First-principles data

When BaSi2 (P4332) (+1.2% biaxial strain in the (001) plane) is calculated with DFT (PBEsol), the strain-induced change in total energy is 1.980 meV/atom and the mean biaxial stress (tension positive) is 1.092 GPa. When rock-salt indium nitride (+1% strain along [111], no Poisson relaxation) is calculated with GFN1-xTB (tight binding), the strain-induced change in total energy is 0.994 meV/atom and the σ_uniaxial (tensile > 0) is 1.860 GPa. We ran PET-MAD-S 1.6 (machine-learned potential) on In5GaAsPSb4 (Cm) (+1% uniaxial strain along [100]) and found that its strain-induced change in total energy is 0.435 meV/atom and its σ_uniaxial (tensile > 0) is 0.452 GPa. We ran r2SCAN meta-GGA on tetragonal KLi2SbS4 (I-42m) (strained +1.5% in shear between [110] and [001]) and found that its strain-induced change in total energy is 0.274 meV/atom and its shearing stress is 0.240 GPa. When trigonal ordered GaP0.5As0.5 (P3m1) (ε_biax = +0.5% in the (0001) plane) is calculated with r2SCAN meta-GGA, the strain-induced change in total energy is 0.577 meV/atom and the mean biaxial stress (tension positive) is 0.976 GPa. When AlBP2 (P-4m2) (+1% biaxial strain in the (001) plane, other dimensions held) is calculated with PET-OMAD-S (machine-learned potential), the strain-induced change in total energy is 2.295 meV/atom and the mean biaxial stress (tension positive) is 2.298 GPa. We ran r2SCAN meta-GGA on Zn2GeSiN4 (I-42m) (-1% uniaxial strain along [001]) and found that its strain-induced change in total energy is 0.719 meV/atom and its σ_uniaxial (tensile > 0) is -2.062 GPa. When monoclinic YScGe2O7 (C2) (ε_biax = -1.6% in the (001) plane) is calculated with r2SCAN+D3(BJ)-ATM, the strain-induced change in total energy is 4.222 meV/atom and the mean biaxial stress (tension positive) is -3.283 GPa. We ran r2SCAN meta-GGA on monoclinic Ca3Al2As4 (C2/c) (ε_biax = -2.4% in the (010) plane) and found that its strain-induced change in total energy is 10.90 meV/atom and its mean biaxial stress (tension positive) is -3.173 GPa. When rhombohedral CsKBrI (R3m) (uniaxial strain ε = +2% along [0001]) is calculated with PBEsol+D3, the strain-induced change in total energy is 0.630 meV/atom and the σ_uniaxial (tensile > 0) is 0.245 GPa. When trigonal RbHgScF6 (P312) (uniaxial strain ε = +1.2% along [11-20]) is calculated with DFT (PBEsol), the strain-induced change in total energy is 0.233 meV/atom and the σ_uniaxial (tensile > 0) is 0.331 GPa. When tetragonal In2GaP3 (I-4m2) (ε_biax = -0.75% in the (001) plane) is calculated with r2SCAN meta-GGA, the strain-induced change in total energy is 0.937 meV/atom and the mean biaxial stress (tension positive) is -0.823 GPa. When tetragonal VRhZn (P4/nmm) (ε_biax = -2% in the (001) plane) is calculated with r2SCAN meta-GGA, the strain-induced change in total energy is 9.020 meV/atom and the mean biaxial stress (tension positive) is -5.358 GPa. We ran DFT (PBEsol) on chalcopyrite BeSiN2 (I-42d) (+1.5% biaxial strain in the (100) plane) and found that its strain-induced change in total energy is 4.487 meV/atom and its mean biaxial stress (tension positive) is 5.878 GPa. We ran PET-OMat-S (machine-learned potential) on MnCo2Sn3 (Cmmm) (+1% biaxial strain in the (100) plane) and found that its strain-induced change in total energy is 2.412 meV/atom and its mean biaxial stress (tension positive) is 2.108 GPa. We ran r2SCAN meta-GGA on rhombohedral Cd2Sc3InO8 (R-3m) (ε_biax = -1.2% in the (0001) plane) and found that its strain-induced change in total energy is 3.253 meV/atom and its mean biaxial stress (tension positive) is -3.314 GPa.